First-principles data

We ran r2SCAN+rVV10 on BiOS in I4/mmm and found that its nearest neighbours (S–S) is 2.07 Å and its nearest neighbours (Bi–O) is 2.33 Å.
When Cs2Mo3O(PO4)(P2O7)2 in P21/m is calculated with r2SCAN+U, the electron mass (along b) is 2.9 m_e.
When Ti3NbS6 in R-3 is calculated with r²SCAN, the log moment slope with log volume is 5.10 and the hydrostatic bulk modulus is 78.6 GPa.
We ran r2SCAN+rVV10 on Sr6PN2Cl3 in C2/m and found that its energy above hull is 36 meV/atom, its cohesive energy is 4.19 eV/atom and its density is 3.83 g/cm³.
When DyCoSn in Pnma is calculated with r²SCAN, the nearest neighbours (Co–Sn) is 2.64 Å and the nearest neighbours (Dy–Co) is 2.95 Å.
We ran r2SCAN+rVV10 on bromobenzeneboronic acid in P-1 and found that its elastic constant (C24) is -13.8 GPa, its elastic constant (C25) is 2.0 GPa, its elastic constant (C26) is -0.6 GPa, its elastic constant (C34) is -3.4 GPa, its elastic constant (C35) is 1.4 GPa and its elastic constant (C36) is -1.2 GPa.
When C15 TmAl2 is calculated with r²SCAN, the shear modulus is 70.7 GPa, the Young's modulus is 168 GPa, the Poisson ratio is 0.19, the density is 6.35 g/cm³, the hydrostatic bulk modulus is 89.9 GPa and the universal anisotropy index is 0.05. As measured, it has a density of 6.286 g/cm³ (X-ray density).
When Tb2TeSe2 in Immm is calculated with r2SCAN+rVV10 shifted to the HSE06 gap (remark: 4f levels left out), the calculated onset above band gap is 0.46 eV, the onset of direct absorption at 10 per μm is 2.74 eV, the direct absorption at 589 nm is 0.00 per μm and the efficiency of an ideal solar cell 0.5 μm thick by direct absorption is 9.5 %.
When thallium monofluoride in P4/nmm is calculated with r2SCAN+rVV10, the energy above hull is 0.0 meV/atom, the cohesive energy is 3.51 eV/atom, the density is 9.12 g/cm³ and the formation energy with spin-orbit coupling is -1.802 eV/atom. In the lab, TlF (Pbcm) shows a cohesive energy of 582 kJ/mol, or 3.02 eV per atom (heats of formation), a density of 8.23 g/cm³ (277 K) and a formation enthalpy of -324.7 kJ/mol, or -1.683 eV/atom (298 K).
We ran r²SCAN on RuRh5Pt2 in I4/mmm and found that its states at Fermi level with spin-orbit coupling is 1.10 per eV per atom and its cohesive energy with spin-orbit coupling is 5.36 eV/atom.
When Ag2Au7Ge2 in Immm is calculated with r²SCAN, the volume is 18.1 Å³/atom.
We ran r²SCAN on Ti6IrTe2 in P-62m and found that its colour CIELAB (L*) is 78, its colour CIELAB (a*) is 4, its colour CIELAB (b*) is 3 and its colour CIELAB (C*) is 5.